compound	symmetry	functional	spin wave stiffness [meV Å²]	exchange stiffness [pJ/m]
Fr$_{3}$Ru$_{2}$O$_{8}$ (francium ruthenium oxide)	R$\bar{3}$m, rhombohedral	r²SCAN	44	0.18